Simulation summary

| crystal | symmetry | functional | remark | highest phonon wavenumber at q = 0 (without LO–TO splitting) [cm-1] |
|---|---|---|---|---|
| Co₂FeNi₂ | R3̄m | PBEsol | without LO-TO splitting | 298 |
| Ca2AgCu2 | C2/c | MACE-MPA-0 (machine-learned potential) | without LO-TO splitting | 179 |